compound & system & theory & remark & result \\
\hline
Ni(CH2CHCH2)2 on the Ni/Si-terminated (111) surface of NiSi at an initial H coverage of 2.6 atoms nm⁻² & 1.16 nm² cell & optB88-vdW//rev-vdW-DF2 & the same calculation in rev-vdW-DF2 missed its lab check on clean surfaces; the layer rearranges into a higher form than its reference, and a lower one may exist & adsorption energy E_ads (negative = bound) -2.35 eV; adsorption energy difference from the bare surface (positive if weaker) 0.89 eV \\
SiH3Cl/C54-TiSi2(111) (Si termination, I precoverage 5.9 nm⁻²) & 1.36 nm² cell & optB88-vdW//rev-vdW-DF2 & the same calculation in rev-vdW-DF2 missed its lab check on clean surfaces; the layer has a lower arrangement that the search missed & adsorption energy E_ads (negative = bound) -0.44 eV \\
SiH2(NEt2)2 adsorbed on hydroxylated bixbyite In2O3(111), with 3.4 bridging OH per nm² & coverage 0.56 per nm², intact & r²SCAN+rVV10 & not checked against measurements; at best metastable, as a reacted form is lower in r2SCAN+rVV10; a bond of the surface opens & adsorption energy (negative if bound) -1.71 eV \\
InMe3 adsorbed on Si(111), with one OH on each top Si atom & coverage 0.87 per nm², intact & ωB97M-V//r²SCAN+rVV10 & not checked against measurements; an idealized termination; at best metastable, as a reacted form is lower in r2SCAN+rVV10 & adsorption energy (negative if bound) -0.81 eV \\
HI on Si-terminated PtSi(011) (cell axes b < a < c) pre-covered with 6.3 I/nm² & 1.58 nm² cell & RPBE//rev-vdW-DF2 & the same calculation in rev-vdW-DF2 missed its lab check on clean surfaces; the surface itself rearranges & adsorption energy E_ads (negative = bound) 0.05 eV \\
Al(C2H5)3 adsorbed on Al-terminated RuAl(100) precovered with 1.9 PF3 per nm² & 1.07 nm² cell & rev-vdW-DF2 & this method missed its lab check on clean surfaces; an adsorbed state may be short-lived & adsorption energy E_ads (negative = bound) -1.92 eV; adsorption energy difference from the bare surface (positive if weaker) -0.24 eV \\
Mo(C6H6)2 adsorbed on Mo(321) precovered with 10.8 H per nm² & 1.67 nm² cell & RPBE//rev-vdW-DF2 & the same calculation in rev-vdW-DF2 missed its lab check on clean surfaces; an adsorbate's ring lies on the surface, and has nearly left its metal & adsorption energy E_ads (negative = bound) -0.15 eV; adsorption energy difference from the bare surface (positive if weaker) 2.47 eV \\
CH3CH(CH3)OH* on Ru(0001) with C5H5 preadsorbed at 1.9 nm⁻² & 1.59 nm² cell & r²SCAN+rVV10//rev-vdW-DF2 & the same calculation in rev-vdW-DF2 missed its lab check on clean surfaces & adsorption energy E_ads (negative = bound) -0.87 eV \\
Hf(NEtMe)4 adsorbed on fluorinated bixbyite Y2O3(111), with 3.1 bridging F per nm² & coverage 0.52 per nm², intact & ωB97M-V//r²SCAN+rVV10 & not checked against measurements & adsorption energy (negative if bound) -2.41 eV \\
CH3 on F/Ir(211) at an F precoverage of 12.8 atoms/nm² & 1.09 nm² cell & RPBE//rev-vdW-DF2 & the same calculation in rev-vdW-DF2 missed its lab check on clean surfaces; the layer rearranges into a higher form than its reference, and a lower one may exist & adsorption energy E_ads (negative = bound) -1.15 eV; adsorption energy difference from the bare surface (positive if weaker) 1.03 eV \\
SiH2I2 adsorbed on a free monolayer of WS2 & coverage 0.72 per nm², intact & r²SCAN+rVV10 & not checked against measurements & adsorption energy (negative if bound) -0.42 eV \\
acetic acid adsorbed on fluorinated hexagonal La2O3(0001), with 15.0 F per nm² & coverage 0.83 per nm², intact & r²SCAN+rVV10 & not checked against measurements; one of several forms of this termination; the surface is metastable, as it has a lower form & adsorption energy (negative if bound) -1.13 eV \\
SiCl4 adsorbed on Si-terminated tetragonal MoSi2(112) precovered with 2.4 (CH3)3CN per nm² & 1.65 nm² cell & optB88-vdW//rev-vdW-DF2 & the same calculation in rev-vdW-DF2 missed its lab check on clean surfaces & adsorption energy E_ads (negative = bound) -0.57 eV \\
acetic acid adsorbed on β-Si3N4(10-10) with 4.5 NH2 and 4.5 NH per nm² & coverage 0.76 per nm², intact & ωB97M-V//r²SCAN+rVV10 & not checked against measurements & adsorption energy (negative if bound) -0.91 eV \\
Si2H6 adsorbed on Ru/Si-terminated CsCl-type RuSi(110) precovered with 2.1 tmm per nm² & 0.97 nm² cell, tmm: trimethylenemethane & optB88-vdW//rev-vdW-DF2 & the same calculation in rev-vdW-DF2 missed its lab check on clean surfaces; an adsorbate has partly split; it may split as it lands & adsorption energy E_ads (negative = bound) -2.45 eV; adsorption energy difference from the bare surface (positive if weaker) 0.10 eV \\
Al(CH3CH(CH2)CH3)2(iPr-amd) adsorbed on Al-terminated NiAl(100) & iPr-amd: N,N'-diisopropylacetamidinate & r²SCAN+rVV10//rev-vdW-DF2 & the same calculation in rev-vdW-DF2 missed its lab check & adsorption energy E_ads (negative = bound) -2.28 eV; formation energy relative to Al(s), CH4(g), NH3(g) and H2(g) 9.73 eV \\
Rh(CH2CHCH2)(CO)2 on O/Rh(211) at an O precoverage of 7.5 atoms/nm² & 1.07 nm² cell & RPBE//rev-vdW-DF2 & the same calculation in rev-vdW-DF2 missed its lab check on clean surfaces; the layer rearranges into a higher form than its reference, and a lower one may exist & adsorption energy E_ads (negative = bound) -0.20 eV \\
adsorbed TaCl5 on Si-terminated TaSi2(10-12) carrying 13.8 pre-adsorbed H per nm² & 1.53 nm² cell & r²SCAN+rVV10//rev-vdW-DF2 & the same calculation in rev-vdW-DF2 missed its lab check on clean surfaces & adsorption energy E_ads (negative = bound) -1.01 eV \\
pyridine adsorbed on Ge(111), with one H on each top Ge atom & coverage 0.80 per nm², intact & HSE06-D3//r²SCAN+rVV10 & not checked against measurements & adsorption energy (negative if bound) -0.41 eV \\
Al(C2H5)2(MeCp) adsorbed on Al-terminated D023-ZrAl3(110) & - & optB88-vdW//rev-vdW-DF2 & the same calculation in rev-vdW-DF2 missed its lab check; some starts fell apart, so it may be short-lived & adsorption energy E_ads (negative = bound) -1.29 eV; E_form (ref. Al(s), CH4(g), H2(g)) 7.67 eV \\
H2 adsorbed on Si-terminated IrSi(011) (axes b < a < c) precovered with 12.7 F per nm² & 1.57 nm² cell & r²SCAN+rVV10//rev-vdW-DF2 & the same calculation in rev-vdW-DF2 missed its lab check on clean surfaces; the surface itself rearranges; the layer rearranges into a lower form than its reference; an adsorbed state may be short-lived; the layer has a lower arrangement that the search missed; the search may have missed a lower arrangement of the layer; may include a further rebuilding of the surface; the layer is metastable & adsorption energy E_ads (negative = bound) -0.04 eV; adsorption energy difference from the bare surface (positive if weaker) 0.03 eV \\
SiMe3Cl adsorbed on GaN(10-10), with one F on each top Ga and one H on each top N & coverage 1.01 per nm², intact & r²SCAN+rVV10 & not checked against measurements; at best metastable, as a reacted form is lower in r2SCAN+rVV10 & adsorption energy (negative if bound) -0.69 eV \\
Ta(NtBu)(NEt2)3 adsorbed on bare wurtzite ZnO(10-10) & coverage 0.54 per nm², intact & RPBE-D3//r²SCAN+rVV10 & not checked against measurements & adsorption energy (negative if bound) -3.09 eV \\
SiMe3(NHSiMe3) adsorbed on amorphous HfO2 with 6.7 F per nm² & coverage 0.84 per nm², intact & ωB97M-V//r²SCAN+rVV10 & not checked against measurements; one small patch, and a learned potential made the glass; the surface is metastable, as it has a lower form & adsorption energy (negative if bound) -1.65 eV \\